[LDA (VWN)] CoPt2Ni in No. 123 (remark: doubtful: it includes the strain energy of another functional's geometry): energy of mixing from Ni3Co and Pt3Co in the Pm-3m structure = -33.35 meV/atom